Calculated properties

compound; space group; functional; field gradient Vzz (Sc) [×10²¹ V/m²]; field gradient's asymmetry (Sc); quadrupole coupling size (Sc) [MHz]; highest NQR line (Sc) [MHz]; field gradient Vzz (W) [×10²¹ V/m²]; field gradient's asymmetry (W)
Ir6WSc; P4/mmm; r2SCAN meta-GGA; -0.12; 0.00; 0.656; 0.140; 1.49; 0.00